DFT results

Ag3BiTe4 (R3m) by r2SCAN+rVV10 -> D_calc 6.97 g/cm3, decomposition energy ΔEd (compound minus competing phases) 85 meV/atom, atomization energy per atom 2.80 eV atom⁻¹, density of states at the Fermi energy 0.22 per eV per atom
AlGeTe (R-3m, rhombohedral) by r2SCAN+rVV10 -> D_calc 4.47 g/cm3, decomposition energy ΔEd (compound minus competing phases) -36 meV/atom, atomization energy per atom 3.76 eV atom⁻¹
Mn6FeCo5 (Immm, orthorhombic) by r2SCAN meta-GGA -> D_calc 7.94 g/cm3, decomposition energy ΔEd (compound minus competing phases) 132 meV/atom, atomization energy per atom 4.06 eV atom⁻¹, density of states at the Fermi energy 0.56 per eV per atom
In9SnTe6 (I4/m) by r2SCAN+rVV10 -> D_calc 6.64 g/cm3, decomposition energy ΔEd (compound minus competing phases) 91 meV/atom, atomization energy per atom 2.88 eV atom⁻¹, density of states at the Fermi energy 0.28 per eV per atom
Y3GaO6 (Cmc21) by r2SCAN+rVV10 -> D_calc 5.45 g/cm3, decomposition energy ΔEd (compound minus competing phases) 0 meV/atom, atomization energy per atom 6.80 eV atom⁻¹
kotulskite (palladium monotelluride) by r2SCAN+rVV10 -> D_calc 9.04 g/cm3, decomposition energy ΔEd (compound minus competing phases) 15 meV/atom, atomization energy per atom 3.81 eV atom⁻¹, density of states at the Fermi energy 0.52 per eV per atom; vs experiment: density = 9.18 g/cm³ (kotulskite, nickeline type), cohesive energy = 626 kJ/mol, or 3.24 eV per atom (heats of formation)
inverse spinel FeGa2O4 (Imma, orthorhombic) by r2SCAN+U -> D_calc 5.90 g/cm3, decomposition energy ΔEd (compound minus competing phases) 17 meV/atom
Nd5Ge3C (P-31m) by r2SCAN meta-GGA -> D_calc 6.75 g/cm3, density of states at the Fermi energy 0.592 per eV per atom
MgHfN2 (I41/amd, tetragonal) by r2SCAN meta-GGA -> D_calc 8.59 g/cm3, decomposition energy ΔEd (compound minus competing phases) -158 meV/atom, atomization energy per atom 6.09 eV atom⁻¹
Rb2NiAs2 (Cmcm) by r2SCAN meta-GGA -> D_calc 4.34 g/cm3, decomposition energy ΔEd (compound minus competing phases) -27 meV/atom, atomization energy per atom 2.90 eV atom⁻¹
Pr3P2 (C2/m, monoclinic) by r2SCAN+D4 -> D_calc 5.29 g/cm3, decomposition energy ΔEd (compound minus competing phases) 44 meV/atom, density of states at the Fermi energy 0.66 per eV per atom
Fe4Ni15As (P4/mmm, tetragonal) by r2SCAN meta-GGA -> D_calc 8.94 g/cm3, decomposition energy ΔEd (compound minus competing phases) 16 meV/atom, atomization energy per atom 4.69 eV atom⁻¹, density of states at the Fermi energy 0.63 per eV per atom